Calculations on gaseous Ir(OH)⁺ (quartet, cation of: hydroxoiridium) with B2GP-PLYP-D3(BJ)//ωB97X-D3(BJ) (remark: the doublet is spin-contaminated, so the true gap may differ much) yield an electronic energy of the S = 1/2 state relative to the S = 3/2 state of 0.34 eV. With B2GP-PLYP-D3(BJ)//ωB97X-D3(BJ), we obtain for gaseous MoCl3(OtBu)⁻ (quartet, anion of: (tert-butoxo)trichloromolybdenum) (remark: the doublet is spin-contaminated, so the true gap may differ much) an electronic energy of the S = 1/2 state relative to the S = 3/2 state of 0.49 eV. Calculations on gaseous CoCp(C2H4)⁺ (quartet, cation of: (cyclopentadienyl)(ethylene)cobalt) with B2GP-PLYP-D3(BJ)//ωB97X-D3(BJ) (remark: the doublet is spin-contaminated, so the true gap may differ much) yield an electronic energy of the S = 1/2 state relative to the S = 3/2 state of 0.38 eV. Calculations on gaseous NbOCl⁻ (quartet, anion of: chlorooxoniobium) with r²SCAN-D4//ωB97X-D3(BJ) (remark: the doublet is spin-contaminated, so the true gap may differ much) yield an electronic energy of the S = 1/2 state relative to the S = 3/2 state of 0.35 eV. With ωB97M-V//ωB97X-D3(BJ), we obtain for gaseous TiCpF⁻ (quartet, anion of: (cyclopentadienyl)fluorotitanium) (remark: the doublet is spin-contaminated, so the true gap may differ much; a ground state's spin is unsure) an electronic energy of the S = 1/2 state relative to the S = 3/2 state of 0.11 eV. Calculations on gaseous CoCp(CNMe)⁺ (quartet, cation of: (cyclopentadienyl)(methyl isocyanide)cobalt) with r²SCAN-D4//ωB97X-D3(BJ) (remark: the doublet is spin-contaminated, so the true gap may differ much) yield an electronic energy of the S = 1/2 state relative to the S = 3/2 state of 0.11 eV. Calculations on gaseous Fe(C6H6)⁻ (quartet, anion of: (benzene)iron) with r²SCAN-D4//ωB97X-D3(BJ) (remark: the doublet is spin-contaminated, so the true gap may differ much; a ground state's spin is unsure) yield an electronic energy of the S = 1/2 state relative to the S = 3/2 state of 0.36 eV. With ωB97M-V//ωB97X-D3(BJ), we obtain for gaseous Ru(PMe3)⁺ (quartet, cation of: (trimethylphosphine)ruthenium) (remark: the doublet is spin-contaminated, so the true gap may differ much) an electronic energy of the S = 1/2 state relative to the S = 3/2 state of 0.45 eV.